H-precovered InN(0001), reaction site excepted, reaction NH2* + H* → NH* + H2(g) (elimination from an adsorbed fragment; the group's H leaves with the other site's H) at two neighbouring top atoms (In-NH2 and In-H), 75% H coverage of the top-layer atoms, lateral cell area 1.30 nm² by HSE06-D3(BJ)//r2SCAN+rVV10 (remark: not checked against measurements; the surface rearranged as it relaxed) → reaction energy including product desorption 1.40 eV, E_rxn, adsorbed final state, no desorption 1.27 eV, energy cost of desorbing the gaseous product from the surface 0.13 eV
adsorbed Mo(HF)(NH) on β-phase Mo2N(001) with a mixed Mo–N termination by optB88-vdW//rev-vdW-DF2 (remark: the same calculation in rev-vdW-DF2 missed its lab check; some starts fell apart, so it may be short-lived) → formation energy (reference phases: Mo(s), HF(g), NH3(g), H2(g)) 0.25 eV
aqueous cleavage of the Si-N bond of Si(NH2)2F-NHSiH3 (a cluster model of silicon nitride) by water (helped by NH4⁺), 1 M etchant, 3 more waters treated explicitly, associative channel by ωB97M-V/C-PCM//B3LYP-D4 (remark: this method missed its lab check; the change with temperature is unreliable; ωB97M-V's Si-N barriers are far below those from measured etch rates) → log10 of the Eyring rate constant per bond (s⁻¹) at 80 °C and 1 M etchant 3.2
the gas-phase reaction MgBr2 + H2O → MgBr(OH) + HBr by PBE0-D3(BJ) (remark: not checked against measurements) → molar enthalpy of reaction, Δ_rH_m, at 298 K 87.3 kJ/mol, reaction entropy at 298 K and 1 bar 16 J/(mol K)